First-principles data

Experiment gives YScO3 (phase not stated) a band gap of 5.8 eV (film, co-sputtered on Ge).
Q: What does hybrid DFT (HSE06) give for a neutral O vacancy (site 2 of 2) in YScO3 (space group R3) (30-atom cell)?
A: The calculated widest gap near the Fermi level is 3.525 eV and the calculated gap between filled and empty levels is 1.655 eV.